DFT results

[r2SCAN molecular dynamics] amorphous HfO2 (6.7 OH per nm²) after substitution of Br for OH at 3.3 per nm², recoil ejection of Hf from the surface, kick along the outward normal to the Hf atom, which has 5 Hf-O and 2 Hf-Br bonds to the surface and lies 3.55 Å below the highest atom, 1.19 nm² cell at 0 K, one trajectory after a recoil of 22.43 eV, the departing fragment being the kicked atoms with any ligands that hung on them, less any that have broken away (remark: may be off, as the trajectory didn't conserve energy well; a learned potential made the glass): Δz of the departing fragment at 98.22 fs = 3.51 angstrom, Δz of the departing fragment at 122.08 fs = 4.00 angstrom, Δz of the departing fragment at 154.51 fs = 4.50 angstrom, Δz of the departing fragment at 201.05 fs = 5.00 angstrom, Δz of the departing fragment at 253.46 fs = 5.50 angstrom, Δz of the departing fragment at 296.09 fs = 6.01 angstrom
[rev-vdW-DF2] α-cristobalite SiO2(101) with 4.9 single silanols per nm², band of the antisymmetric deformation of CH3 bonded to Hf (2 modes per cell) at the reacting site after the step O-H* + Hf(MeCp)2Me(OMe) → O-Hf(MeCp)2Me* + MeOH, 1.6 nm² cell (remark: not checked against measurements; the product may have lower forms): infrared band strength per cell for out-of-plane polarisation = 2.9 km/mol